Calculated properties

Formula; Symmetry; Method; Remark; E_form [eV per atom]
tetragonal O₂SnZn; P4/nmm, tetragonal; DFT (LDA); doubtful: it includes the strain energy of another functional's geometry; -1.28
monoclinic Na₆Sb₂Zn; C2/m, monoclinic; PET-MAD-S 1.6 (machine-learned potential); -; -0.36